DFT results

Q: What does HSE give for orthorhombic MnCr2TaO8 [Cmmm] (remark: not the ground state; doubtful: it includes the strain energy of another functional's geometry)?
A: The ΔE_f is -2.18 eV/atom.